W2SeSTe2 in P1, triclinic
functional: rVV10
hole mass (harmonic mean over directions): 1.187 m_e
shear modulus (Hill average): 24.98 GPa
Young's modulus (Hill average): 62.78 GPa
highest zone-centre vibration of the computed cell: 353.0 cm⁻¹
energy of mixing from WSeTe and WSTe in the Pm structure: 3.017 meV/atom
Poisson's ratio (Hill average): 0.257

SrPbBr4 in P4/mmm, tetragonal
functional: MS1
remark: doubtful
hole mass (harmonic mean over directions): 1.271 m_e